{"compound": "Ge5 P6 Si1", "system": "two-dimensional (2D) nanosheet", "method": "HSE06+D3(BJ)", "valence band maximum below the vacuum level [eV]": 6.06}
{"compound": "Hg1 S2 Se2 Zn3", "space_group": "Amm2", "system": "(010)-plane biaxial strain: +1%", "method": "GGA-PBEsol", "unit-cell parameter a [Å]": 4.014, "unit cell dimension b [Å]": 7.859, "cell length c [Å]": 11.39, "mass per unit volume [g cm⁻³]": 5.722, "⟨dNN⟩ [Å]": 2.395, "shortest center-to-vertex distance in the Se coordination polyhedron [Å]": 2.448}
{"compound": "La1 Nb1 O6 Pb2", "space_group": "Pmm2", "system": "uniaxial ε_[001] = -3%, ε⊥ = 0", "method": "GGA-PBEsol", "conduction-band effective mass [m_e]": 0.39}
{"compound": "Fe1 N1 O4", "space_group": "Cmcm", "method": "PBE+U", "unit-cell parameter a [Å]": 4.968, "unit cell dimension b [Å]": 7.713, "cell length c [Å]": 6.300}